Within RPBE, a Ge DB (Ge_2Si back-bonded) near SiO2/relaxed Si0.25Ge0.75(001) (0.5 Å into the Si0.25Ge0.75 from interface 2, total charge 0, reaction: Ge• + HF → Ge-F + H) (remark: one path at one site in one model; the released atom ends up bonded, not free; not checked against measurements) is found to have an energy change from the isolated neutral dangling bond and gaseous HF to the initial state of 0.32 eV, a saddle-point energy relative to the neutral dangling bond and HF at infinite separation of 1.44 eV and a final-state energy on the reaction path, measured from the unreacted neutral dangling bond and isolated HF of 0.24 eV.